Within r2SCAN+rVV10, Au_6 on clean InP(110) (most stable isomer not lying flat on the surface) is found to have a shortest Au-Au distance in the cluster of 2.61 angstrom, a shortest distance to a surface P atom of 2.27 angstrom, a total Bader charge of the cluster of -0.85 e, a sum of the Hirshfeld spin moments of the cluster atoms of 0.0 Bohr magnetons and an E_adh, frozen free-cluster reference (positive = bound) of 7.10 eV.